Computed values

crystal, symmetry, system, method, remark, S at carrier concentration 1e+18 cm⁻³ and T = 600 K [μV K⁻¹], S at carrier concentration 1e+19 cm⁻³ and T = 600 K [μV K⁻¹], S at carrier concentration 1e+20 cm⁻³ and T = 600 K [μV K⁻¹], S at carrier concentration 1e+21 cm⁻³ and T = 600 K [μV K⁻¹]
ZnPd₂PtO₆ (zinc palladium platinum oxide), Cmmm, holes, r2SCAN with spin–orbit coupling, "The undoped crystal's own electrons and holes change the coefficient by 10 μV/K or more up to 10²⁰ per cm³ at 300 K, up to 10²¹ at 600 K and up to 10²¹ at 900 K, and the second set's often at heavier doping and lower temperature too. Those values hang on the overlap, and on giving electrons and holes the same relaxation time. r2SCAN can close a real gap. HSE06 gives these bands a gap of 0.11 eV", 77, 79, 97, 99
KMgP3O9, P-6c2, holes, HSE06 with spin–orbit coupling, -, 762, 564, 365, 168